DFT results

[DSH] thortveitite-type indium pyrosilicate, substitutional Pt on the In site (PtIn), 1 out of 6: theoretical widest gap in the density of states around EF = 5.055 eV, theoretical HOMO-LUMO gap = 5.055 eV, total spin magnetic moment of the cell = 1 Bohr magnetons, largest local spin magnetic moment μ_spin = 0.666 Bohr magnetons
[DFT-HSE06] Na6P2SbSe7 (Cm), close pair: theoretical widest gap in the density of states around EF = 0.954 eV, theoretical HOMO-LUMO gap = 0.954 eV
[DFT-HSE06] triclinic CaGe2O5, substitutional Nb on the Ca site (NbCa), Nb doping level: 25% (remark: doubtful: the cell isn't fully relaxed): theoretical widest gap in the density of states around EF = 2.425 eV, theoretical HOMO-LUMO gap = 0.000 eV, total spin magnetic moment of the cell = 2.25 Bohr magnetons, largest local spin magnetic moment μ_spin = 1.177 Bohr magnetons
[DFT-r2SCAN] monoclinic indium orthovanadate (No. 12): theoretical widest gap in the density of states around EF = 3.349 eV, theoretical HOMO-LUMO gap = 3.349 eV
[DFT (LDA)] wurtz-stannite CZSiS, substitutional Sn on the Cu site (SnCu), 1 out of 8: theoretical widest gap in the density of states around EF = 0.936 eV, theoretical HOMO-LUMO gap = 0.000 eV [experiment: undoped Cu2ZnSiS4 (orthorhombic, wurtzite-derived, Pmn21): band gap 3.25 eV]
[WC] Mg3Se2Te (No. 9), substitutional Sb on the Te site (SbTe), 1 out of 8: theoretical widest gap in the density of states around EF = 1.252 eV, theoretical HOMO-LUMO gap = 0.285 eV
[GW (G0W0 from HSE06)] CdGa4O7 (C2/c), neutral O interstitial, 24-atom cell: theoretical widest gap in the density of states around EF = 4.647 eV, theoretical HOMO-LUMO gap = 4.647 eV
[vdW-DF-cx] H3SBr (R3m), neutral S vacancy, 35-atom cell (remark: doubtful: the cell isn't fully relaxed): theoretical widest gap in the density of states around EF = 3.983 eV, theoretical HOMO-LUMO gap = 3.983 eV
[HSE06+D3] SbS2 (No. 12): theoretical widest gap in the density of states around EF = 1.808 eV, theoretical HOMO-LUMO gap = 1.808 eV
[HSE06@PBE] Mo4S7Se (No. 156), neutral S vacancy defect (VS) (site 5 of 7), 36 atoms per supercell: theoretical widest gap in the density of states around EF = 0.738 eV, theoretical HOMO-LUMO gap = 0.738 eV
[DFT-r2SCAN] LiFeAs2O7 (C2): theoretical widest gap in the density of states around EF = 1.682 eV, theoretical HOMO-LUMO gap = 1.682 eV
[DFT (LDA)] InGa6AlN8 (No. 216), neutral interstitial Cu atom (Cu_{i}), 32 atoms per supercell: theoretical widest gap in the density of states around EF = 1.332 eV, theoretical HOMO-LUMO gap = 0.000 eV
[DFT-PBEsol] Sb4SeTe5, neutral Sb vacancy defect (VSb) (next to 2 Se and 4 Te) in a sheet, 20 atoms per supercell: theoretical widest gap in the density of states around EF = 0.410 eV, theoretical HOMO-LUMO gap = 0.000 eV
[DFT-HSE06] indium monoantimonide-I: theoretical widest gap in the density of states around EF = 0.426 eV, theoretical HOMO-LUMO gap = 0.426 eV [experiment: band gap 0.17 eV (ZnS type, 298 K)]
[DFT-HSE06] MgCd4ZnTe6 (P3m1), Sb substituting for Te (site 5 of 6), 4.17% Sb (remark: doubtful): theoretical widest gap in the density of states around EF = 1.298 eV
[DFT-r2SCAN] Na5NpO6 (C2/m), F substituting for O (site 1 of 2), 1 in 18 (remark: doubtful): theoretical widest gap in the density of states around EF = 0.894 eV
[DFT-HSE06] Cs2CdNiF6 (No. 225), neutral F interstitial (F_{i}), 30 atoms per supercell (remark: not the ground state): theoretical widest gap in the density of states around EF = 3.879 eV, theoretical HOMO-LUMO gap = 0.795 eV, total spin magnetic moment of the cell = 7 Bohr magnetons, largest local spin magnetic moment μ_spin = 1.873 Bohr magnetons
[DD-RSH-CAM] CaInCl3 (No. 63): theoretical widest gap in the density of states around EF = 5.299 eV, theoretical HOMO-LUMO gap = 5.299 eV
[r2SCAN0] double perovskite strontium aluminum tantalate: theoretical widest gap in the density of states around EF = 6.334 eV, theoretical HOMO-LUMO gap = 6.334 eV
[DFT-HSE06] stannite Cu2ZnGeS4 (I-42m): theoretical widest gap in the density of states around EF = 1.695 eV, theoretical HOMO-LUMO gap = 1.695 eV [experiment: band gap 2.25 eV (stannite, 300 K, direct)]
[DFT-PBEsol] SrCu2GeS4 (No. 154), neutral S vacancy defect (VS) (site 1 of 2), 24 atoms per supercell: theoretical widest gap in the density of states around EF = 0.942 eV, theoretical HOMO-LUMO gap = 0.942 eV [experiment: undoped SrCu2GeS4 (trigonal): band gap 2.8 eV]
[DSH] elpasolite K2NaFeF6, neutral Na vacancy defect (VNa), 40 atoms per supercell: theoretical widest gap in the density of states around EF = 5.423 eV, total spin magnetic moment of the cell = 19 Bohr magnetons, largest local spin magnetic moment μ_spin = 4.547 Bohr magnetons
[DFT-HSE06] Rb2AuBi (No. 63): theoretical widest gap in the density of states around EF = 1.287 eV, theoretical HOMO-LUMO gap = 1.287 eV
[DFT-HSE06] TlMo2O2Cl7 (No. 59), neutral Cl vacancy defect (VCl) (site 1 of 3), 24 atoms per supercell (remark: doubtful): theoretical widest gap in the density of states around EF = 0.775 eV